1. B8 BeSe: MPB, on r2SCAN with the gap of HSE06 least pitch of two waveguides at 1550 nm 1107 nm
2. N2STh2 (P-3m1): MPB, on r2SCAN with the gap of HSE06 least pitch of two waveguides at 1550 nm 1512 nm
3. CuPSi (R3m): MPB, on r2SCAN with the gap of HSE06 least pitch of two waveguides at 1550 nm 1087 nm
4. In2Se2Te3 (C2/m): MPB, on r2SCAN+rVV10 with the gap of HSE06 least pitch of two waveguides at 1550 nm 928 nm
5. AgAs2NaSe4 (Pc): MPB, on r2SCAN with the gap of HSE06 least pitch of two waveguides at 1550 nm 1198 nm
6. Ge2W2Mo3N4Te6S2 (P3): MPB, on r2SCAN with the gap of HSE06 least pitch of two waveguides at 1550 nm 946 nm
7. Hg3Mo8Se16 (P-3m1): MPB, on r2SCAN+rVV10 with the gap of HSE06 least pitch of two waveguides at 1550 nm 835 nm
8. Sb2Te3Zn4 (P-4m2): MPB, on r2SCAN+rVV10 with the gap of HSE06 least pitch of two waveguides at 1550 nm 1189 nm